SiC [Cm] by GGA-PBE -> unit cell dimension a 10.99 angstrom, b 2.805 angstrom, cell length c 4.546 angstrom, density ρ 3.130 g/cm^3, average nearest-neighbor distance ⟨d_NN⟩ 1.753 angstrom, lattice parameter β (conventional cell) 114.4 degrees; vs experimental value: SiC (phase not stated): density 3160 kg/m³ (293 K, high purity)